First-principles data

crystal & symmetry & functional & remark & electron band mass [m_0] \\
\hline
Cu2HOCl & P4mm & optB88-vdW & doubtful: the gap is so narrow that the bands may be inverted & 0.46 \\
BaZrAs2O8 & P-3m1 & HLE16 & doubtful & 0.89 \\
RbKSc2S4 & P-6m2 & DFT (r2SCAN) & - & 0.72 \\
Tl2NaInF6 & I4/m & DFT (PBEsol) & - & 0.55 \\